First-principles data

crystal & system & method & remark & result \\
\hline
a-In-Zn-O (cation ratio In:Zn = 1:1) & O atom (bonded to 4 In; 3.83 Å from the defect) at interstitial H (charge -1; as H on metal; nearest metals In at 1.8 Å, Zn at 2.3 Å, Zn at 2.7 Å, Zn at 2.9 Å and Zn at 3.0 Å) & DFT (r2SCAN) & not checked against measurements; a learned potential made the glass; usually not the lowest form at this charge; includes a lasting rearrangement of the glass; without the cell's charged background, about 0.2 eV higher per unit of positive charge; with the core hole its sign may differ & initial-state chemical shift of the O 1s binding energy from its mean in the defect-free film 0.01 eV; O 1s binding energy shift without final-state effects, relative to the same atom in the absence of the defect 0.05 eV \\
gas-phase reaction Mo(NtBu)2H(StBu) → Mo(NtBu)2 + tBuSH & - & PBE0-D3(BJ) & not checked against measurements; the saddle lies below the separated products; the products need a change of spin & enthalpy of activation, ΔH‡, at T = 298 K for one step 196.6 kJ/mol; activation entropy ΔS‡ at T = 298 K and p = 1 bar for a single step 18 J/(mol K) \\